Calculated properties

gaseous WF5(OSiMe3) (name: pentafluoro(trimethylsiloxo)tungsten) was studied in ωB97X-D3(BJ), where its zero-point energy equals 3.495 eV.
Within HSE06, a vacancy of O next to interstitial H in HfSiO4 (space group I41/amd) (charge -2, spin 1/2, about C1 symmetry, nucleus: O with 1 Si at 1.62 Å and 2 Hf at 2.17 to 2.19 Å, 3.7 Å from the atom with the most spin) is found to have a smallest-magnitude principal value of the ¹⁷O hyperfine tensor of -8.64 MHz, a ¹⁷O principal hyperfine coupling constant (middle by magnitude) of -8.86 MHz, a principal component of A(¹⁷O) with the largest absolute value of -16.3 MHz and a core spin-polarisation contribution to A_iso(¹⁷O) of 1.53 MHz.
Within transition-state theory on r2SCAN+rVV10, one H2O molecule in hydrogenated amorphous carbon (a-C:H) with 36% H (modelled as C96H54) (remark: not checked against measurements; the glass is a bond-switching model; may hold only below about 10^3 Pa; for the intact gas, which may also react with the glass; uncertain by an order of magnitude or more; a real film may be far more permeable) is found to have a log10 permeability in mol/(m s Pa) at 25 °C (dilute-gas limit, median of 5 cells) of -32.3.
Within HSE06 on r2SCAN+rVV10 geometries, P42/nmc tetragonal HfO2 containing 12.5% gallium and 12.5% tantalum on the metal sites (fully relaxed, single Hf24Ga4Ta4O64 SQS) (remark: the same calculation in r2SCAN+rVV10 missed its lab check; the tetragonal cell is distorted, and is tetragonal only on average) is found to have an energy relative to the polar orthorhombic Pca2_1 phase of -8.9 meV per formula unit.
Within rev-vdW-DF2, SiBr3 adsorbed on the silicon-terminated (021) face of the C49 polymorph of TiSi2 (a axis shortest, b axis longest) (remark: some starts fell apart, so it may be short-lived) is found to have a minimum Si-Si bond length between adsorbate and surface of 2.34 angstrom and a longest Br–Si bond in the adsorbed species of 2.26 angstrom.
Within ωB97X-D3(BJ), gaseous Ru(allyl)Br(CO)3⁺ (doublet, cation of: (allyl)bromotricarbonylruthenium) is found to have a zero-point energy of 2.697 eV.
CO adsorbed on Ir(111) already carrying 3.9 C adatoms per square nanometre (in-plane cell area 1.03 nm²) was studied in RPBE//rev-vdW-DF2 (remark: the same calculation in rev-vdW-DF2 missed its lab check on clean surfaces; the search may have missed a lower arrangement of the layer), where its ΔE_ads (negative for stable adsorption) equals -1.60 eV and its adsorption energy relative to that on the clean surface (positive = destabilized) equals 0.20 eV.
Within r²SCAN, the N_O defect in melt-quenched amorphous InGaZnO4 (quench rate: 3 K/ps) (site-averaged, E_F at the CBM, relative to ½N2 and ½O2) (remark: a learned potential made the glass; not checked against measurements, and a related check on crystals missed; a single hole may be bound too weakly) is found to have an E_form, charge state 0 of 4.59 eV.
Within transition-state theory on HSE06-D3(BJ)//r2SCAN+rVV10, the reaction [C6H5S]* + HfCl4 → Cl* + [C6H5S]HfCl3 at a full inhibitor layer of benzenethiol (bound by PhSH + OH* → C6H5S* + H2O; 4.2 per nm²) on amorphous HfO2 film surface with an areal OH density of 6.7/nm² (supercell area 1.19 nm², p_gas = 10 Pa) (remark: not checked against measurements; in the adsorbed product the ligand only bridges to the surface; one patch of a glass that a learned potential made; other bonds change too; with estimated vibrations) is found to have a lg(r_net / s⁻¹) per site, competing pathways excluded, T = 150 °C of -0.8, a lg(r_net / s⁻¹) per site, competing pathways excluded, T = 250 °C of -0.9 and a lg(r_net / s⁻¹) per site, competing pathways excluded, T = 350 °C of -1.0.
Within r2SCAN+rVV10, a carbon dangling bond (C on a top-layer Si site, with three C neighbors) near the interface between SiO2 and the polar faces of 4H-SiC (model 4) (0.9 Å into the 4H-SiC from interface 1, the Si face, (0001), of 4H-SiC against SiO2, total charge 0, reaction: among the atoms of C• + NH3, a step that breaks Si-N and forms C-N) (remark: one path at one site in one model; a more direct path may be much lower; not checked against measurements) is found to have an E_a (forward) of 0.62 eV.
Within r2SCAN+rVV10, the reaction O-[C3H9Si]* + Ir(acac)3 → O-Ir(acac)2* + [C3H9Si]acac (Ir(acac)3 = tris(acetylacetonato)iridium) at a full inhibitor layer of (dimethylamino)trimethylsilane (bound by SiMe3(NMe2) + H* → SiC3H9* + C2H7N; 2.8 per nm²), less one molecule per cell, on amorphous SiO2 film surface with an areal OH density of 4.1/nm² (A = 1.45 nm² per cell) (remark: one patch of a glass that a learned potential made; the slab has a lower form) is found to have a reacting Si-O distance at the transition state (shorter of two) of 1.94 angstrom, a longer of the two reacting Si-O distances at the TS of 2.12 angstrom, a shortest reacting Ir–O distance at the TS (of 3) of 2.04 angstrom and a transition-state Ir···O separation, maximum of 3 reacting pairs of 3.82 angstrom.
Within RPBE//r2SCAN+rVV10, the reaction Ga* + 3 F* + 3 CH4(g) → Ga vacancy + Ga(CH3)3(g) + 3 HF(g) at a top Ga atom (originally bonded to 6 F) on sixfold-coordinated site on GaF3(01-12) (surface area of 2.01 nm² per cell) (remark: r2SCAN+rVV10 missed its lab check on which materials etch) is found to have an overall reaction energy per removed atom of 4.93 eV.
Interstitial Si in CaSi (space group Cmcm) was studied in r2SCAN + transition-state theory with r2SCAN vibrations (remark: this method missed its lab check on diffusion in compounds; a lower path may exist; uses lower magnetic states in which it wasn't relaxed), where its base-10 logarithm of the a-axis defect diffusivity in cm²/s at 300 °C equals -8.4.
aqueous-phase scission of the silicon–tin bond in SiF3-SnH3 (a molecular model for SiGeSn) by the OH⁻ ion (associative attack at 1 molar etchant, with 3 more water molecules included explicitly) was studied in DLPNO-CCSD(T)/CBS//B3LYP-D4 plus ωB97M-V/SMD solvation (remark: this method missed its lab check; the change with temperature is unreliable; rough, as its top isn't a saddle), where its log₁₀(k_TST/s⁻¹) per bond (80 °C, [etchant] = 1 M) equals 5.9.
Within RPBE//r2SCAN+rVV10, the reaction Mo(CO)5* + H2 → Mo(CO)4(H2)* + CO on TiN(111), with a full layer of O in the places of the next N, and H on one O in three, carrying the product of Mo(CO)6 → Mo(CO)5* + CO (A = 0.93 nm² per cell) (remark: not checked against measurements; the precursor's own reaction is doubtful) is found to have a reaction energy with the products still adsorbed, referenced to the separated reactants of 0.92 eV, an overall reaction energy, separated reactants to separated products of 0.86 eV and a gaseous product desorption energy of -0.06 eV.
the reaction Al(CH3CH(CH2)CH3)3(g) + RhH(PF3)4(g) → RhAl(s) + 3 CH3C(CH2)CH3(g) + 4 PF3(g) + 2 H2(g) was studied in rev-vdW-DF2 (remark: this method missed its lab check, putting depositions too far uphill), where its reaction energy without zero-point or thermal corrections equals 1.83 eV, its Δ_rG at 200 °C, p_i = 1 bar for every gas equals -3.83 eV, its Δ_rG at 300 °C, p_i = 1 bar for every gas equals -4.87 eV and its Δ_rG at 400 °C, p_i = 1 bar for every gas equals -5.89 eV.